Computed values

crystal	space group	case	functional	mean surface excess energy per unit area [J m-2]	mean tensile surface stress τ (in-plane average) [N/m]
orthorhombic V3SiC	Pnma, No. 62	(001)-oriented surface, V-terminated, with C, V and V beneath and, on the other side, Si-terminated, with V beneath	r²SCAN	2.76	2.0